| Compound | Space group | Theory | Net moment [μB/atom] |
|---|---|---|---|
| IrBe2Al | Fm-3m | r²SCAN+rVV10 | 0.00 |